Simulation summary

Si(CH3)2(OH)* → Si(CH3)2* + OH* on W(110); harmonic transition-state theory on optB88-vdW//rev-vdW-DF2 (remark: the same calculation in rev-vdW-DF2 missed its lab check on barriers); log10 kf(200 °C) in s⁻¹ 6.4; log10 kf(300 °C) in s⁻¹ 7.6; log10 kf(400 °C) in s⁻¹ 8.5; common logarithm of the rate constant of the back reaction in s⁻¹ per site, at 300 °C and unit coverages 6.6
reaction Ni(CH3CH(CH2)CH3)Cl* + H* → NiCl* + CH3CH(CH3)CH3* on Al/Ni-terminated NiAl(110); harmonic transition-state theory on rev-vdW-DF2 (remark: this method missed its lab check on barriers); log10 of the forward rate constant in s⁻¹ at 200 °C, per site at unit coverages 8.6; log10 of the forward rate constant in s⁻¹ at 300 °C, per site at unit coverages 9.4; log10 of the forward rate constant in s⁻¹ at 400 °C, per site at unit coverages 9.9; common logarithm of the rate constant of the back reaction in s⁻¹ per site, at 300 °C and unit coverages 7.4
the reaction RuH(PF3)4* → Ru(PF3)4* + H* on Ru(0001); harmonic transition-state theory on RPBE//rev-vdW-DF2 (remark: a bond is so stretched that an adsorbate may be little more than its pieces; the barrier may be too low, as DFT didn't follow the whole path); log10 kf(200 °C) in s⁻¹ 7.9; log10 kf(300 °C) in s⁻¹ 8.8; log10 kf(400 °C) in s⁻¹ 9.4
MoOF* → MoO* + F* on Mo(321); harmonic transition-state theory on r2SCAN+rVV10//rev-vdW-DF2 (remark: the same calculation in rev-vdW-DF2 missed its lab check on barriers); log10 kf(200 °C) in s⁻¹ 8.3; log10 kf(300 °C) in s⁻¹ 9.1; log10 kf(400 °C) in s⁻¹ 9.6; common logarithm of the rate constant of the back reaction in s⁻¹ per site, at 300 °C and unit coverages 3.8
surface reaction Hacac(ads) → acac(ads) + H(ads) on Rh(111), Hacac: acetylacetone (enol), acac: acetylacetonate; harmonic transition-state theory on RPBE//rev-vdW-DF2 (remark: the reactant is unbound in this method, so this means little); log10 kf(200 °C) in s⁻¹ 5.8; log10 kf(300 °C) in s⁻¹ 7.1; log10 kf(400 °C) in s⁻¹ 8.0
carbon-depositing step CCCCC* → CCCC* + C* on aluminum-terminated Al3Ta(110); harmonic transition-state theory on RPBE//rev-vdW-DF2; log10 kf(200 °C) in s⁻¹ -3.7; log10 kf(300 °C) in s⁻¹ -0.9; log10 kf(400 °C) in s⁻¹ 1.1; common logarithm of the rate constant of the back reaction in s⁻¹ per site, at 300 °C and unit coverages 8.9
surface reaction TiBr2* + H* → TiBr* + HBr* on the Si-terminated (111) surface of C54 TiSi2; harmonic transition-state theory on RPBE//rev-vdW-DF2; log10 of the forward rate constant in s⁻¹ at 200 °C, per site at unit coverages 1.4; log10 of the forward rate constant in s⁻¹ at 300 °C, per site at unit coverages 3.5; log10 of the forward rate constant in s⁻¹ at 400 °C, per site at unit coverages 4.9; common logarithm of the rate constant of the back reaction in s⁻¹ per site, at 300 °C and unit coverages 11.4
the reaction IrF6* + BH2* → IrF5* + BH2F* on Ir(111); harmonic transition-state theory on r2SCAN+rVV10//rev-vdW-DF2 (remark: the same calculation in rev-vdW-DF2 missed its lab check on barriers; a reactant or product has no intact minimum; further bonds break past the saddle); log10 of the forward rate constant in s⁻¹ at 200 °C, per site at unit coverages 7.0; log10 of the forward rate constant in s⁻¹ at 300 °C, per site at unit coverages 8.0; log10 of the forward rate constant in s⁻¹ at 400 °C, per site at unit coverages 8.7
NbI* + H* → Nb* + HI* on the silicon-terminated (10-12) surface of NbSi2; harmonic transition-state theory on optB88-vdW//rev-vdW-DF2 (remark: the same calculation in rev-vdW-DF2 missed its lab check on barriers); log10 of the forward rate constant in s⁻¹ at 200 °C, per site at unit coverages -13.2; log10 of the forward rate constant in s⁻¹ at 300 °C, per site at unit coverages -8.5; log10 of the forward rate constant in s⁻¹ at 400 °C, per site at unit coverages -5.2
the reaction Ti(NH)Br* + H* → Ti(NH)* + HBr* on N/Ti-terminated TiN(100); harmonic transition-state theory on RPBE//rev-vdW-DF2 (remark: freeing the products takes more than this barrier; only an estimate, as no saddle converged; a reactant or product has no intact minimum); log10 of the forward rate constant in s⁻¹ at 200 °C, per site at unit coverages -14.1; log10 of the forward rate constant in s⁻¹ at 300 °C, per site at unit coverages -9.2; log10 of the forward rate constant in s⁻¹ at 400 °C, per site at unit coverages -5.7
the reaction Ta(CH3O)(NH3)* → Ta(NH3)* + CH3O* on N-terminated ε-TaN(10-11); harmonic transition-state theory on optB88-vdW//rev-vdW-DF2 (remark: the same calculation in rev-vdW-DF2 missed its lab check on barriers); log10 kf(200 °C) in s⁻¹ 0.2; log10 kf(300 °C) in s⁻¹ 2.2; log10 kf(400 °C) in s⁻¹ 3.5; common logarithm of the rate constant of the back reaction in s⁻¹ per site, at 300 °C and unit coverages 3.1
loss of one F atom from adsorbed SiHF to the surface, forming SiH* and F*, on Si-terminated Mo5Si3(110); harmonic transition-state theory on optB88-vdW//rev-vdW-DF2 (remark: the same calculation in rev-vdW-DF2 missed its lab check on barriers); log10 kf(200 °C) in s⁻¹ 3.6; log10 kf(300 °C) in s⁻¹ 5.1; log10 kf(400 °C) in s⁻¹ 6.2; common logarithm of the rate constant of the back reaction in s⁻¹ per site, at 300 °C and unit coverages 8.2
dissociation of adsorbed SiF4 into adsorbed SiF3 and F on Mo/Si-terminated tetragonal MoSi2(110); harmonic transition-state theory on r2SCAN+rVV10//rev-vdW-DF2 (remark: the same calculation in rev-vdW-DF2 missed its lab check on barriers; DFT didn't follow the whole path); log10 kf(200 °C) in s⁻¹ 6.1; log10 kf(300 °C) in s⁻¹ 7.1; log10 kf(400 °C) in s⁻¹ 7.9; common logarithm of the rate constant of the back reaction in s⁻¹ per site, at 300 °C and unit coverages 4.3; log₁₀ of the surface reaction probability per collision from the gas phase at 300 °C -4.8
HBr* + * → Br* + H* on Si-terminated Mo3Si(110), with * a surface site; harmonic transition-state theory on optB88-vdW//rev-vdW-DF2 (remark: the same calculation in rev-vdW-DF2 missed its lab check on barriers); log10 kf(200 °C) in s⁻¹ 12.5; log10 kf(300 °C) in s⁻¹ 12.4; log10 kf(400 °C) in s⁻¹ 12.4; common logarithm of the rate constant of the back reaction in s⁻¹ per site, at 300 °C and unit coverages 5.0; log₁₀ of the surface reaction probability per collision from the gas phase at 300 °C -0.1
reaction of surface-bound Mo(NH2)I2 with one hydrogen adatom that leaves Mo(NH2)I and HI adsorbed on the Mo/N-terminated (001) face of beta-phase Mo2N; harmonic transition-state theory on RPBE//rev-vdW-DF2 (remark: the program warned about an electronic state; the barrier may be far too high, as the path may not begin at the reactant's lowest pose; probably too high; only an estimate, as no saddle converged); log10 of the forward rate constant in s⁻¹ at 200 °C, per site at unit coverages -10.4; log10 of the forward rate constant in s⁻¹ at 300 °C, per site at unit coverages -6.1; log10 of the forward rate constant in s⁻¹ at 400 °C, per site at unit coverages -3.0; common logarithm of the rate constant of the back reaction in s⁻¹ per site, at 300 °C and unit coverages 7.3
elementary step chain-C6* → CCCC* + C2* on TaSi2(10-12) (Si termination), chain-C6: a chain of bare carbon atoms; harmonic transition-state theory on r2SCAN+rVV10//rev-vdW-DF2 (remark: the same calculation in rev-vdW-DF2 missed its lab check on barriers); log10 kf(200 °C) in s⁻¹ -0.6; log10 kf(300 °C) in s⁻¹ 1.9; log10 kf(400 °C) in s⁻¹ 3.7; common logarithm of the rate constant of the back reaction in s⁻¹ per site, at 300 °C and unit coverages 1.4
the reaction SiH3OC(CF3)(CHC(CF3)(O))* → SiH2OC(CF3)(CHC(CF3)(O))* + H* on Cu(111); harmonic transition-state theory on optB88-vdW//rev-vdW-DF2 (remark: the same calculation in rev-vdW-DF2 missed its lab check on barriers; it probably has a faster way to split); log10 kf(200 °C) in s⁻¹ 9.6; log10 kf(300 °C) in s⁻¹ 10.0; log10 kf(400 °C) in s⁻¹ 10.4; common logarithm of the rate constant of the back reaction in s⁻¹ per site, at 300 °C and unit coverages 7.5; log₁₀ of the surface reaction probability per collision from the gas phase at 300 °C -0.6
elementary step Al(CH3CH(CH2)CH3)F* → F* + Al(CH3CH(CH2)CH3)* on the Al/Co termination of CoAl(110); harmonic transition-state theory on RPBE//rev-vdW-DF2; log10 kf(200 °C) in s⁻¹ 6.5; log10 kf(300 °C) in s⁻¹ 7.6; log10 kf(400 °C) in s⁻¹ 8.4; common logarithm of the rate constant of the back reaction in s⁻¹ per site, at 300 °C and unit coverages 12.2
SiH2F2(ads) → SiH2F(ads) + F(ads) on Si-terminated PtSi(011) (axes b < a < c); harmonic transition-state theory on RPBE//rev-vdW-DF2 (remark: the reactant is unbound in this method, so this means little); log10 kf(200 °C) in s⁻¹ 1.8; log10 kf(300 °C) in s⁻¹ 3.5; log10 kf(400 °C) in s⁻¹ 4.7
AlCl2* → AlCl* + Cl* on Ni(111); harmonic transition-state theory on optB88-vdW//rev-vdW-DF2 (remark: the same calculation in rev-vdW-DF2 missed its lab check on barriers); log10 kf(200 °C) in s⁻¹ 11.1; log10 kf(300 °C) in s⁻¹ 11.3; log10 kf(400 °C) in s⁻¹ 11.5; common logarithm of the rate constant of the back reaction in s⁻¹ per site, at 300 °C and unit coverages 10.1
the reaction Al(CH3)3Br* → Al(CH3)3* + Br* on Al-terminated γ-TiAl(110); harmonic transition-state theory on r2SCAN+rVV10//rev-vdW-DF2 (remark: the same calculation in rev-vdW-DF2 missed its lab check on barriers; only an estimate, as no saddle converged; the slab's lower magnetic state isn't used); log10 kf(200 °C) in s⁻¹ 8.4; log10 kf(300 °C) in s⁻¹ 9.2; log10 kf(400 °C) in s⁻¹ 9.8; common logarithm of the rate constant of the back reaction in s⁻¹ per site, at 300 °C and unit coverages 6.1
dissociation of Ti(cyclo[CCHCHCHCH])Cl3* into TiCl3* and cyclo[CCHCHCHCH]* on the Al-terminated Al3Ti(110) surface; harmonic transition-state theory on optB88-vdW//rev-vdW-DF2 (remark: the same calculation in rev-vdW-DF2 missed its lab check on barriers); log10 kf(200 °C) in s⁻¹ 6.4; log10 kf(300 °C) in s⁻¹ 7.6; log10 kf(400 °C) in s⁻¹ 8.5; common logarithm of the rate constant of the back reaction in s⁻¹ per site, at 300 °C and unit coverages 11.8
the reaction CH2CH* → C2H2* + H* on Si-terminated NiSi2(111); harmonic transition-state theory on optB88-vdW//rev-vdW-DF2 (remark: the same calculation in rev-vdW-DF2 missed its lab check on barriers); log10 kf(200 °C) in s⁻¹ -1.8; log10 kf(300 °C) in s⁻¹ 0.6; log10 kf(400 °C) in s⁻¹ 2.3; common logarithm of the rate constant of the back reaction in s⁻¹ per site, at 300 °C and unit coverages 4.8